## Mo2Sn3Pb (Fmm2)
r²SCAN results
ρ_calc: 9.831 g/cm^3
mean nearest-neighbor separation: 2.852 Å
cell parameter a: 5.441 Å
lattice parameter b: 9.731 Å
c lattice constant: 9.636 Å
average bond length from Sn to its 15 closest atoms: 3.314 Å